orthorhombic ordered Li0.5Na0.5AlSe2 (Fmm2) by PBEsol → atomic volume 25 A^3/atom